Task: estimate the r2SCAN with HSE06 band edges result for a N-on-O substitution in delafossite AgGaO2 (R-3m, No. 166) (atomic chemical potentials pinned by the products of host decomposition) (remark: further charges may be stable).
Answer: formation energy ΔEf with the Fermi level at the center of the bandgap 4.52 eV

Task: estimate the r2SCAN with HSE06 band edges result for a Sr-on-Na substitution in NaPO3 (P-1, No. 2) (2i site, fractional coordinates 0.42, 0.74, 0.7, growth regime where this defect forms most readily).
Answer: formation energy (charge +1, Fermi level at VBM) -2.89 eV, formation energy (charge 0, Fermi level at VBM) 2.81 eV and formation energy (charge -1, Fermi level at VBM) 7.19 eV